Zr5Ga2C3 in R-3m, (10-11) surface, ending in Zr over C, Ga, Zr and Zr and, on the other side, ending in Ga over Zr, Zr, C, C and Zr; r²SCAN; mean surface energy: 2.05 J/m²; mean tensile surface stress averaged over directions: 1.6 N/m
Sc2Co12P7 in P-6, (10-10) surface, ending in Co over P, Co and Co and, on the other side, ending in Co over P and Sc; r²SCAN; mean surface energy: 2.01 J/m²; mean tensile surface stress averaged over directions: 0.4 N/m
(010)-oriented orthorhombic Li2Nd2Ge3 surface in No. 63, a half layer of Nd termination above 2 Li and, on the other side, a half layer of Nd termination above 2 Ge; r²SCAN; mean surface energy: 1.09 J/m²; mean tensile surface stress averaged over directions: 0.8 N/m
(001)-oriented tetragonal LaCo2Ge2 surface in No. 139, Ge termination above 2 Co and, on the other side, La termination above Ge; r²SCAN; mean surface energy: 1.26 J/m²; mean tensile surface stress averaged over directions: 0.7 N/m
Ba4Nb3O12 in P63mc, (10-10) surface, ending in half a plane of O over Ba3Nb2O3, 4 O, Ba3Nb2O3, 6 O and Ba2Nb2O2 and, on the other side, ending in half a plane of O over Ba2Nb2O2, 6 O and Ba3Nb2O3; r²SCAN; mean surface energy: 0.79 J/m²; mean tensile surface stress averaged over directions: 0.0 N/m
Ti3Cu4 in I4/mmm, (001) surface, ending in Cu over Ti; r²SCAN; mean surface energy: 2.18 J/m²; mean tensile surface stress averaged over directions: 3.3 N/m
Y7Ru2Te2 in Imm2, (001) surface, ending in Te over 2 Y (out of Y2Te) and 2 Y and, on the other side, ending in Te (out of Y2Te) over 2 Y; r²SCAN; mean surface energy: 0.88 J/m²; mean tensile surface stress averaged over directions: 1.4 N/m
(0001)-oriented hexagonal CaAs surface in No. 189, a half layer of As termination above As and, on the other side, a half layer of As termination above 3 Ca; r2SCAN+rVV10; mean surface energy: 1.05 J/m²; mean tensile surface stress averaged over directions: 0.0 N/m
WFe4Pt in F-43m, (110) surface, ending in half a plane of Fe over WFe2Pt; r²SCAN; mean surface energy: 2.53 J/m²; mean tensile surface stress averaged over directions: 2.5 N/m
(103)-oriented tetragonal Ca6MgAl surface in No. 139, Mg termination above Ca and, on the other side, Ca termination above Ca, Ca and Al; r²SCAN; mean surface energy: 0.65 J/m²; mean tensile surface stress averaged over directions: 0.4 N/m
Nd3ReO7 in Cmcm, (001) surface, ending in Nd2O3 over 2 O and, on the other side, ending in 2 O over NdRe; r²SCAN; mean surface energy: 1.31 J/m²; mean tensile surface stress averaged over directions: -0.8 N/m
(10-11)-oriented rhombohedral Ca4IrO6 surface in No. 167, Ca termination above 2 O and, on the other side, O termination above 2 Ca; r²SCAN; mean surface energy: 1.27 J/m²; mean tensile surface stress averaged over directions: 0.4 N/m